monoclinic ordered GeS0.5Te0.5 (Cm, No. 8), (010) surface plane, 12.1 Å film | GGA-PBE | conduction band minimum below the vacuum level: 4.05 eV
SnGe3Si8 (C2) | r²SCAN | crystallographic density Dx: 3.567 g/cm³ | nearest-neighbor distance averaged over all atoms: 2.399 angstrom | a-axis lattice constant: 5.584 angstrom | unit-cell edge length b: 16.75 angstrom | c-axis length: 5.585 angstrom | lattice parameter β (conventional cell): 90.04 degrees
rhombohedral Sc-Al compound ScAl (R-3m, No. 166), Cd_{Al} defect, under +4.5% of biaxial strain in the (111) plane, 1 in 16 | MACE-MPA-0 (machine-learned potential) | energy of substitution: 0.24 eV
ferroelectric lithium tantalate, (11-20) surface plane, 10.4 Å film | r²SCAN | ionization energy: 7.13 eV